DFT results

An oxygen monovacancy paired with scandium substituting for magnesium in magnesium monoxide (MgO) (charge state 0, total spin 1/2, approximate point group C2v) was studied in HSE06, where its summed spin population Σρ(Mg) equals 0.18 electrons, its summed spin population Σρ(O) equals 0.15 electrons and its summed spin population Σρ(Sc) equals 0.67 electrons.